Calculated properties

- GaSCl in Amm2, no. 38, (001) in-plane biaxial strain of +0.75%: HSE06+D3 calculated smallest direct gap 4.298 eV, hole mass (harmonic mean over directions) 1.967 m_e, energy relative to the unstrained cell 0.258 meV/atom, mean in-plane stress, positive in tension 0.484 GPa
- Ti5Mg3 in Cmmm: TM calculated band gap 0.0 eV